First-principles data

formula; space group; system; functional; result
half-Heusler LiAlSn; F-43m; -; MS2; calculated smallest direct gap 1.703 eV
Hf2Au3Rh; P4mm; -; PBEsol; formation energy -0.70 eV/atom
CaGeS2; Pm; on the lattice of CaGeSe2; PBEsol; "mean distance to the nearest neighbour 2.580 Å; mean distance from the S site to its 6 nearest neighbours 2.904 Å"
Au2CdSiS3Te; Cm; -; PBEsol; formation energy -0.25 eV/atom